First-principles data

Ag2 S3 Si1 (Cc)
functional: B1WC
calculated bandgap energy: 2.39 eV

Nb1 U2 (P6/mmm)
functional: GGA-PBEsol
C13: 72.78 GPa
C33: 341.5 GPa
C44: 107.8 GPa
Poisson's ratio (Hill): 0.213
vL (polycrystal): 4.318 km s⁻¹
aggregate shear-wave velocity VS: 2.607 km s⁻¹

In3 La1 Mg1 Pt1 (Pmma), under biaxial strain of -3% in the (001) plane
functional: rMS-RPBEl
calculated bandgap energy: 0.00 eV

B4 Cr1 W3 (Imm2), ε_[100] = -0.75%, uniaxial
functional: r²SCAN
distance from W to its farthest first-shell neighbor: 2.535 Å
average Poisson strain: 0.203 %